Calculated properties

formula  system  theory  remark  result
interfacial Ta at coincident Ru(0001)/w-AlN(000$\bar{1}$) (N-terminated)  solute coverage 1 atom per 0.76 nm², 4:3 coincidence cell, 30° rotation, AlN strained 0.5% and 0.5%  RPBE  the same calculation in r2SCAN missed its lab check; an idealized interface, with no sites tried inside the AlN; includes a transfer of charge that parted faces wouldn't have  free-surface minus interface segregation energy per solute atom (Rice-Wang, negative = embrittling), with the solute on the AlN fracture surface -1.91 eV
bare bixbyite Y2O3(111)  O atom (in C2H5O; bonded to C, and to 2 Y of the surface) of reacted EtOH (split into C2H5O (on Y) and H (on O)), coverage 0.52 per nm²  PBEsol ΔSCF on r2SCAN+rVV10 geometries  its lab check passed, but had no case like this; other products may be lower  BE(O 1s) relative to E$_{vac}$ of the surface prior to adsorption (single-line experimental calibration) 535.59 eV; ΔBE(O 1s) vs. the substrate peak 1.55 eV